{"compound": "Cs3CdBr4Cl", "space_group": "No. 140", "method": "r2SCAN+rVV10", "formation energy [eV per atom]": -1.79}
{"compound": "GaAl3As4", "space_group": "No. 156", "method": "HSE06+D3", "formation energy [eV per atom]": -0.51}
{"compound": "Pt3PbB", "space_group": "P4mm", "method": "r2SCAN", "formation energy [eV per atom]": -0.19}
{"compound": "PaIr3B2", "space_group": "No. 191", "method": "LDA", "formation energy [eV per atom]": -0.64}
{"compound": "BaGa2SiTe6", "space_group": "No. 23", "method": "r2SCAN+rVV10", "formation energy [eV per atom]": -0.64}
{"compound": "TlAcOF2", "space_group": "No. 129", "method": "vdW-DF-cx", "formation energy [eV per atom]": -3.02}
{"compound": "FeBe3Al2", "space_group": "No. 166", "method": "r2SCAN", "formation energy [eV per atom]": -0.20}
{"compound": "Y6TeO12", "space_group": "No. 148", "method": "r2SCAN", "formation energy [eV per atom]": -3.40}
{"compound": "MgNbF6", "space_group": "P4/m", "method": "r2SCAN", "formation energy [eV per atom]": -3.42}
{"compound": "Tl2MgCl4", "space_group": "I4/mmm", "method": "r2SCAN", "formation energy [eV per atom]": -1.62}
{"compound": "PrCo2Ga5", "space_group": "No. 71", "method": "r2SCAN", "formation energy [eV per atom]": -0.39}
{"compound": "Ca2PCl", "space_group": "No. 227", "method": "r2SCAN+rVV10", "formation energy [eV per atom]": -1.96}
{"compound": "Cu2As", "space_group": "P4/nmm", "method": "PBE", "formation energy [eV per atom]": 0.02}
{"compound": "UAu4Zn2", "space_group": "No. 139", "method": "r2SCAN", "formation energy [eV per atom]": -0.38}
{"compound": "HfB2O5", "space_group": "No. 14", "method": "r2SCAN", "formation energy [eV per atom]": -3.04}
{"compound": "BSe", "space_group": "No. 186", "method": "r2SCAN+rVV10", "formation energy [eV per atom]": -0.23}
{"compound": "Pd4Te", "space_group": "No. 63", "method": "r2SCAN", "formation energy [eV per atom]": -0.15}
{"compound": "Y2Co", "space_group": "No. 140", "method": "r2SCAN", "formation energy [eV per atom]": 0.01}
{"compound": "AgPb2Se6", "space_group": "I4/mcm", "method": "r2SCAN+rVV10", "formation energy [eV per atom]": -0.25}
{"compound": "Re4Ga3Si5", "space_group": "No. 99", "method": "r2SCAN", "formation energy [eV per atom]": -0.29}
{"compound": "Cs2Zr11NbTe8", "space_group": "Pmma", "method": "r2SCAN", "formation energy [eV per atom]": -0.88}
{"compound": "CaLu2O4", "space_group": "No. 62", "method": "r2SCAN+rVV10", "formation energy [eV per atom]": -3.71}
{"compound": "Rb2Ti2O5", "space_group": "No. 12", "method": "r2SCAN", "formation energy [eV per atom]": -2.92}
{"compound": "CuTaO3", "space_group": "No. 167", "method": "r2SCAN+rVV10", "formation energy [eV per atom]": -2.28}
{"compound": "Cu3I2Cl", "space_group": "No. 58", "method": "r2SCAN+rVV10", "formation energy [eV per atom]": -0.29}
{"compound": "ZrSi2", "space_group": "No. 63", "method": "r2SCAN+rVV10", "formation energy [eV per atom]": -0.68, "observed": "formation enthalpy = -0.551 eV/atom (orthorhombic)"}
{"compound": "trigonal PtBi2", "space_group": "No. 157", "method": "r2SCAN+rVV10", "formation energy [eV per atom]": -0.22}
{"compound": "Ti3SnN2", "space_group": "No. 194", "method": "r2SCAN", "formation energy [eV per atom]": -1.40}
{"compound": "DyNiC2", "space_group": "No. 38", "method": "r2SCAN", "formation energy [eV per atom]": -0.45}
{"compound": "Bi2ThO4Cl2", "space_group": "No. 139", "method": "r2SCAN+D4", "formation energy [eV per atom]": -2.37}
{"compound": "Y2O2(SeO3)", "space_group": "No. 11", "method": "r2SCAN+rVV10", "formation energy [eV per atom]": -2.84}
{"compound": "Ra2ZnAs2", "space_group": "Ibam", "method": "r2SCAN+rVV10", "formation energy [eV per atom]": -1.05}